(010)-oriented TlGaAlP3 surface in Imm2, orthorhombic, thickness t = 8.0 Å by r2SCAN+D3(BJ) → E_vac − E_CBM 4.01 eV
(001)-oriented FeB-type TiSi surface, thickness t = 7.4 Å by DFT (PBEsol) → average nearest-neighbour interatomic distance 2.441 angstrom, height difference between the highest and lowest nuclei in the film 6.567 angstrom, minimum atomic pair distance r_min 2.354 angstrom
Nb4CP3 in P3m1, trigonal, neutral vacancy on the C sublattice (site 2 of 2), supercell size: 48 atoms, reference: pure elements by r2SCAN+rVV10 (remark: doubtful: it includes the strain energy of another functional's geometry) → E_f 2.13 eV
CeAgZnAs2 in P3m1 by DFT (r2SCAN) → net magnetization 0.20 μB/atom
NbP in I41md, tetragonal, neutral vacancy on the P sublattice, P-rich environment, 36 atoms per supercell by DFT (r2SCAN) (remark: doubtful: it includes the strain energy of another functional's geometry) → E_f 4.07 eV
BiSbTe3 in R3m, sheet, 1 layer by vdW-DF-cx → ionization energy 5.16 eV
(100)-oriented CaCoNiP2 surface in I-4m2, tetragonal, thickness t = 7.7 Å by DFT (PBEsol) → DOS within ~0.2 eV of E_F 0.573 states/eV per atom, maximum site-projected spin moment 0.004 Bohr magnetons
(110)-oriented SnS2 surface in I-42d, tetragonal, thickness t = 5.7 Å by RPBE+D3 → ionization energy 5.77 eV; vs observed: SnS2 (P-3m1): ionisation energy = 6.44 eV (single crystal, 300 K, slight surface contamination, possible band bending, XPS)
ordered Sn0.5Ge0.25Si0.25O2 in P2, monoclinic, neutral vacancy on the Sn sublattice (site 1 of 2), simulation box of 48 atoms by DFT (r2SCAN) → average displacement of first-nearest-neighbor atoms away from the defect site 0.030 angstrom, displacement d_max of the most displaced host atom 0.149 angstrom
ordered Si0.5Ge1.5N2O in P1, triclinic, neutral vacancy on the Ge sublattice (site 1 of 3), simulation box of 30 atoms by DFT (PBEsol) → theoretical largest gap near E_F 2.099 eV, theoretical energy gap between occupied and unoccupied states 0.344 eV
(100)-oriented perovskite CaRuO3 surface, thickness t = 11.1 Å by DFT (PBEsol) → surface energy per unit area 1.39 J m-2
Ni2Al5 in C2/m, monoclinic, neutral vacancy on the Al sublattice (next to 8 Al and 5 Ni), Ni-rich environment, 28 atoms per supercell by optB88-vdW (remark: doubtful: it includes the strain energy of another functional's geometry) → E_f 0.02 eV